r²SCAN predicts that AlCoCuSe$_{4}$ [P4$_{1}$22, tetragonal] has a square root of the c-axis mean-square displacement (MSD) of Cu at 298 K of 0.098 Å, an rms thermal displacement of Cu atoms normal to the c axis at 298 K of 0.098 Å, a square root of the c-axis mean-square displacement (MSD) of Co at 298 K of 0.081 Å, an rms thermal displacement of Co atoms normal to the c axis at 298 K of 0.082 Å, a square root of the c-axis mean-square displacement (MSD) of Al at 298 K of 0.101 Å and an rms thermal displacement of Al atoms normal to the c axis at 298 K of 0.095 Å.
r²SCAN gives Sr6AlIr2O12 [C2/m] a r.m.s. amplitude of vibration of iridium parallel to the a axis at 298 K of 0.047 Å, a square root of the b-axis mean-square displacement of Ir at 298 K of 0.048 Å, a square root of the c-axis mean-square displacement (MSD) of Ir at 298 K of 0.053 Å, a r.m.s. amplitude of vibration of oxygen parallel to the a axis at 298 K of 0.090 Å, a square root of the b-axis mean-square displacement of O at 298 K of 0.090 Å and a square root of the c-axis mean-square displacement (MSD) of O at 298 K of 0.087 Å.
r²SCAN predicts that Y5Ru2O12 [C2/m] has a r.m.s. amplitude of vibration of oxygen parallel to the a axis at 298 K of 0.076 Å, a square root of the b-axis mean-square displacement of O at 298 K of 0.074 Å and a square root of the c-axis mean-square displacement (MSD) of O at 298 K of 0.076 Å.
r²SCAN gives perovskite NaSbO$_{3}$ [Pnma, orthorhombic] a r.m.s. amplitude of vibration of sodium parallel to the a axis at 298 K of 0.098 Å, a square root of the b-axis mean-square displacement of Na at 298 K of 0.101 Å, a square root of the c-axis mean-square displacement (MSD) of Na at 298 K of 0.093 Å, a r.m.s. amplitude of vibration of antimony parallel to the a axis at 298 K of 0.048 Å, a square root of the b-axis mean-square displacement of Sb at 298 K of 0.048 Å and a square root of the c-axis mean-square displacement (MSD) of Sb at 298 K of 0.049 Å.